At the PBEsol level, magnesium at the tin position in PtCuZn3Sn2 intermetallic (P6_3/mmc) (1 in 12) (remark: doubtful) shows a substitutional energy of -0.63 eV.
At the r2SCAN+SOC level, TiCoPdGa (I-4m2) shows a density of electronic states g(E) within roughly 0.4 eV on either side of the Fermi level of 0.518 states/eV per atom.